Task: estimate the r²SCAN+SOC result for RuIr (P-6m2, no. 187).
Answer: average DOS within approximately ±0.2 eV of the Fermi level 0.870 states/eV per atom

Task: estimate the r²SCAN+rVV10 result for the (100) face of HfNiGe (Pnma, no. 62) (9.7 Å film).
Answer: average DOS within approximately ±0.2 eV of the Fermi level 0.506 states/eV per atom

Task: estimate the HSE12s result for Ta5Mo4Ni (P4/mmm, no. 123).
Answer: average DOS within approximately ±0.2 eV of the Fermi level 0.570 states/eV per atom

Q: What does PBEsol give for InGa2Sn (P4/nmm, no. 129) (remark: doubtful)?
A: The average DOS within approximately ±0.2 eV of the Fermi level is 0.520 states/eV per atom.

Task: estimate the WC result for ZrTiPdIn (P4mm, no. 99).
Answer: average DOS within approximately ±0.2 eV of the Fermi level 1.049 states/eV per atom and ⟨vF⟩ 2.584 10⁵ m/s

Task: estimate the HSE06 result for the (0001) face of Ti4Mo3 (R-3m, no. 166) (12.8 Å film).
Answer: average DOS within approximately ±0.2 eV of the Fermi level 1.032 states/eV per atom

Task: estimate the r2SCAN result for the (100) face of BaZnInGa2 (Imm2, no. 44) (11.3 Å film) (remark: doubtful).
Answer: average DOS within approximately ±0.2 eV of the Fermi level 0.418 states/eV per atom

Task: estimate the PBEsol result for the (100) face of LaRhNiGa2 (P4/nmm, no. 129) (6.4 Å film) (remark: doubtful).
Answer: average DOS within approximately ±0.2 eV of the Fermi level 0.739 states/eV per atom

Q: What does PBEsol give for ErFe2Si2 (I4/mmm, no. 139)?
A: The average DOS within approximately ±0.2 eV of the Fermi level is 2.138 states/eV per atom, the spin polarisation of the electronic states near the Fermi level is -74.93 % and the maximum spin magnetic moment on a single atom is 2.634 Bohr magnetons.

Task: estimate the r2SCAN result for the (100) surface of Ti4NbN4 (I4/m) (6.7 Å film).
Answer: average DOS within approximately ±0.2 eV of the Fermi level 0.599 states/eV per atom

Task: estimate the r²SCAN+SOC result for the (001) face of TaV5W6 (Immm, no. 71) (6.5 Å film).
Answer: average DOS within approximately ±0.2 eV of the Fermi level 1.022 states/eV per atom

Q: What does PBEsol give for the (100) face of CaPtAl (Pnma, no. 62) (7.1 Å film)?
A: The average DOS within approximately ±0.2 eV of the Fermi level is 0.698 states/eV per atom.